{"formula": "reaction Ti(N(CH3)2)3(Cp)* → Ti(N(CH3)2)3* + (Cp)* on Si-terminated C54-TiSi2(111) precovered with 13.2 H per nm²", "case": "A = 1.82 nm²", "xc": "rev-vdW-DF2", "remark": "this method missed its lab check on clean surfaces' barriers; the surface itself rearranges; counts from the reactant's rearranged layer; the top may be too high, as its layer is in a higher form than the reactant's; the search may have missed a lower arrangement of the layer; may include a further rebuilding of the surface; it binds differently on the clean surface", "energy of the transition state less that on the clean surface, both relative to the gas [eV]": 0.89}
{"formula": "reaction Si3H8* → SiH3SiH2* + SiH3* on Ni/Si-terminated NiSi(111) precovered with 1.9 (EtCp) per nm²", "case": "A = 1.54 nm²", "xc": "rev-vdW-DF2", "remark": "this method missed its lab check on clean surfaces' barriers; the barrier may be too high, as the path starts above the reactants' lowest state; the saddle has no imaginary mode on a rigid slab; an earlier saddle may be higher; the clean surface's value is doubtful; the clean surface's cell may differ in width", "energy of the transition state less that on the clean surface, both relative to the gas [eV]": 0.11}
{"formula": "surface reaction HCOOH* → COOH* + H* over Ru(0001) at a chd coverage of 1.3 per nm²", "case": "1.59 nm² cell, chd: 1,3-cyclohexadiene", "xc": "RPBE//rev-vdW-DF2", "remark": "the search may have missed a lower arrangement of the layer; the clean surface's cell may differ in width", "energy of the transition state less that on the clean surface, both relative to the gas [eV]": 0.05}
{"formula": "the reaction SiCl4* → SiCl3* + Cl* on Ni-terminated δ-Ni2Si(100) (axes b < a < c) precovered with 2.9 CH2CHCH2 per nm²", "case": "1.05 nm² cell", "xc": "r²SCAN+rVV10//rev-vdW-DF2", "remark": "the same calculation in rev-vdW-DF2 missed its lab check on clean surfaces' barriers; the layer rearranges into a higher form than its reference, and a lower one may exist; it binds differently on the clean surface; the clean surface's value is doubtful", "energy of the transition state less that on the clean surface, both relative to the gas [eV]": 1.11}
{"formula": "decomposition of HF* to F* and H* on the (10-12) surface of TaSi2, Si-terminated and precovered with 19.6 F per nm²", "case": "A = 1.53 nm²", "xc": "optB88-vdW//rev-vdW-DF2", "remark": "the same calculation in rev-vdW-DF2 missed its lab check on clean surfaces' barriers; the layer has a lower arrangement that the search missed; the surface itself rearranges; counts from the reactant's rearranged layer; the top may be too high, as its layer is in a higher form than the reactant's; may include a further rebuilding of the surface; a lower path, on which other bonds change too, may exist; it binds differently on the clean surface", "energy of the transition state less that on the clean surface, both relative to the gas [eV]": 1.56}
{"formula": "surface reaction O2(a) → 2 O(a) on rhodium (111) precovered with 2.5 Me-amd per square nanometre", "case": "1.57 nm² cell, Me-amd: N,N'-dimethylacetamidinate", "xc": "RPBE//rev-vdW-DF2", "remark": "the clean surface's value is doubtful; the clean surface's cell may differ in width", "energy of the transition state less that on the clean surface, both relative to the gas [eV]": -0.15}
{"formula": "the reaction N2H4* → 2 NH2* on Mo(321) precovered with 1.8 acac per nm²", "case": "1.67 nm² cell, acac: acetylacetonate", "xc": "rev-vdW-DF2", "remark": "this method missed its lab check on clean surfaces' barriers; the layer has a lower arrangement that the search missed; the clean surface's cell may differ in width", "energy of the transition state less that on the clean surface, both relative to the gas [eV]": 0.11}
{"formula": "reaction Cu(hfac)(cod)* → Cu(hfac)* + cod* on Al-terminated θ-CuAl2(001) precovered with 21.9 Cu per nm²", "case": "1.83 nm² cell, cod: 1,5-cyclooctadiene, hfac: hexafluoroacetylacetonate", "xc": "optB88-vdW//rev-vdW-DF2", "remark": "the same calculation in rev-vdW-DF2 missed its lab check on clean surfaces' barriers; the barrier may be far too high, as the path may not begin at the reactant's lowest pose; counts from the reactant's rearranged layer; the top may be too high, as its layer is in a higher form than the reactant's; the layer is metastable; only an estimate, as no saddle converged; it binds differently on the clean surface", "energy of the transition state less that on the clean surface, both relative to the gas [eV]": 0.81}
{"formula": "reaction Ir(EtCp)(cod)* → Ir(cyclo[C(CHCH3)CHCHCHCH])(cod)* + H* on Ir(211) precovered with 5.5 H per nm²", "case": "1.82 nm² cell, cod: 1,5-cyclooctadiene", "xc": "rev-vdW-DF2", "remark": "this method missed its lab check on clean surfaces' barriers; the clean surface was searched harder than the layer", "energy of the transition state less that on the clean surface, both relative to the gas [eV]": 1.33}
{"formula": "AlH(CH3)2* → Al(CH3)2* + H* step on Al-terminated RuAl(100) at an acetylacetonate (acac) precoverage of 2.5 nm⁻²", "case": "1.61 nm² cell, acac: acetylacetonate", "xc": "optB88-vdW//rev-vdW-DF2", "remark": "the same calculation in rev-vdW-DF2 missed its lab check on clean surfaces' barriers; the barrier may be too high, as the path starts above the reactants' lowest state; the layer rearranges into a higher form than its reference, and a lower one may exist; the clean surface's cell may differ in width", "energy of the transition state less that on the clean surface, both relative to the gas [eV]": 0.92}
{"formula": "WBr5* + H* → WBr4* + HBr* on Si-terminated tetragonal WSi2(112) at a precoverage of 7.2 H/nm²", "case": "A = 1.24 nm²", "xc": "rev-vdW-DF2", "remark": "this method missed its lab check on clean surfaces' barriers; the barrier may be too high, as the path starts above the reactants' lowest state; the layer rearranges into a higher form than its reference, and a lower one may exist", "energy of the transition state less that on the clean surface, both relative to the gas [eV]": 2.06}
{"formula": "RhCl(CO)2* → RhCl(CO)* + CO* on the Al/Rh-terminated RhAl(110) surface with 15.8 preadsorbed Al atoms/nm²", "case": "A = 1.01 nm²", "xc": "rev-vdW-DF2", "remark": "this method missed its lab check on clean surfaces' barriers; the barrier may be far too high, as the path may not begin at the reactant's lowest pose; the saddle has no imaginary mode on a rigid slab; the surface itself rearranges; the clean surface's value is doubtful", "energy of the transition state less that on the clean surface, both relative to the gas [eV]": -0.34}
{"formula": "NbBr5(ads) → NbBr4(ads) + Br(ads) on NbSi2(10-12) (Si termination, I precoverage 5.2 nm⁻²)", "case": "A = 1.53 nm²", "xc": "rev-vdW-DF2", "remark": "this method missed its lab check on clean surfaces' barriers; the saddle has no imaginary mode on a rigid slab; the surface itself rearranges; the layer rearranges into a higher form than its reference, and a lower one may exist; it binds differently on the clean surface", "energy of the transition state less that on the clean surface, both relative to the gas [eV]": 3.00}